Calculated properties

Calculations on a Zn atom (neighbours O at 1.88, 1.99 and 2.05 Å; H at 1.66 Å; nearest metal In at 3.01 Å; 1.66 Å from the defect) at an O vacancy holding one H (charge +1; as H on metal; the missing O was bonded to 3 In and 1 Zn; nearest metals Zn at 1.8 Å, In at 2.1 Å, In at 2.4 Å, In at 2.5 Å and Ga at 3.6 Å) in amorphous-phase InGaZnO4 with HSE06 on r²SCAN geometries (remark: such values missed their lab check; a learned potential made the glass) yield a ⁶⁷Zn quadrupole coupling constant (C_Q) of -21.6 MHz and a quadrupolar asymmetry of 0.73.